| formula | space group | case | method | remark | A_iso(⁷⁵As) [MHz] | axial hyperfine interaction parameter b for ⁷⁵As (where A∥ = a + 2b) [MHz] |
|---|---|---|---|---|---|---|
| zincblende gallium arsenide | F4̄3m, no. 216 | vacancy-tellurium pair (V_Ga–Te_As), charge -1, spin 1/2, about Cs symmetry, nucleus: As with 3 Ga at 2.45 Å, with the most spin | r2SCAN on HSE06 geometries | sensitive to the k-mesh; the isotropic part lacks core polarization; in a test radical the isotropic part was over 25% off the all-electron value | 315 | 138 |